Computed values

Within hybrid DFT (HSE06), ordered Si₀.₈₇₅Sn₀.₁₂₅ in I4̄2m, #121 is found to have a theoretical lowest direct bandgap of 1.188 eV. Au₂In₂SnSb in R3m, #160 was studied in SG4, where its formation energy per atom equals -0.15 eV atom⁻¹. Mg2ZnN2 in I4/mmm (at 8 GPa) was studied in PET-OMat-S (machine-learned potential), where its volume per atom equals 11.4 Å^3/atom. Within hybrid DFT (HSE06), SrAu2SiS3Se in P1 is found to have a lowest zone-center optical phonon frequency (negative if imaginary) of 33.08 cm-1. Within DFT (PBEsol), Ga₂PbBr₆ in R3, #146 is found to have a me* of 0.51 m0. ScAsS₃Se in P1, #1 was studied in MGGAC, where its theoretical band gap equals 1.60 eV. Within DFT (PBEsol), Ag₂CdSiSe₄ in I4̄2m, #121 (+1% uniaxial strain along [001]) is found to have an E_strained − E_unstrained of 0.229 meV/atom and an applied uniaxial stress (σ > 0 for tension) of 0.298 GPa. Within r2SCAN+D3(BJ), AuAlS2 in R-3m is found to have a me* of 0.32 m0. Within HISS, lithium strontium orthosilicate (Li₂SrSiO₄) in I4̄2m, #121 is found to have a volume per atom of 11.0 Å^3/atom. LaCdSi in P6₃/mmc, #194 was studied in DFT (r2SCAN) (remark: without LO-TO splitting), where its highest phonon wavenumber at q = 0 (without LO–TO splitting) equals 301 cm-1. Within DFT (PBEsol), TaRhCoMn in I4̄m2, #119 is found to have an incompressibility of 223 GPa. Na3AsSe4 in I-43m was studied in hybrid DFT (HSE06), where its theoretical band gap equals 1.65 eV.